Computed values

isolated Y⁰–Ru⁰ atom pair, lowest potential curve found, separated-atom asymptote set to zero by scalar-relativistic LDA (remark: not checked against measurements) -> potential energy of interaction with the atoms 0.3 Å apart 10285.2 eV, potential energy of interaction with the atoms 0.35 Å apart 6964.2 eV, potential energy of interaction with the atoms 0.4 Å apart 4953.8 eV, potential energy of interaction with the atoms 0.45 Å apart 3479.3 eV, potential energy of interaction with the atoms 0.5 Å apart 2494.8 eV, potential energy of interaction with the atoms 0.6 Å apart 1393.5 eV
CsCl-type CaTl (#221), r²SCAN geometry by LAK -> ρ₀λ figure of merit in the constant-mean-free-path approximation 11.7 ×10⁻¹⁶ Ω m²